Calculated properties

Compound	Case	Method	Remark	Maximum restoring force on the H atom [eV/Å]	Upward displacement of the H atom at maximum force [Å]	Ejection angle from the surface normal as the H clears the surface [degrees]	Kinetic energy of H parallel to the surface at the moment of escape [eV]	Kinetic energy in the slab upon escape of the hydrogen atom [eV]	Maximum displacement magnitude among slab atoms when the H recoil has just cleared the surface [Å]
p(2×2)-reconstructed Si(100) slab (initially adsorbate-free, tilted dimers) with HCl added at an areal density of 1.7 nm⁻²	recoil ejection of H from the surface, 3.706 eV primary knock-on atom H, 0.51 Å deeper than the outermost atom, 1 H–Si bond to the slab, directed along the normal toward vacuum, 1.18 nm² cell, 0 K, one simulation	r2SCAN molecular dynamics	-	2.93	0.53	27	0.05	0.03	0.07
rearranged form of amorphous HfO2 with F, then modified (added HF: 0.8 per nm²)	recoil ejection of H from the surface, 7.959 eV primary knock-on atom H, 2.64 Å deeper than the outermost atom, 1 H–O bond to the slab, directed along the normal toward vacuum, 1.19 nm² cell, 0 K, one simulation	r2SCAN molecular dynamics	a learned potential made the glass	4.69	1.25	68	1.55	0.19	0.28